Simulation summary

- triclinic MnGa3N20O56 (P1): r²SCAN+rVV10 (remark: the magnetic order is undecided) total magnetic moment per atom 0.1 Bohr magnetons per atom
- tetragonal GaInHgS4 (I-4): r²SCAN+rVV10 total magnetic moment per atom 0.0 Bohr magnetons per atom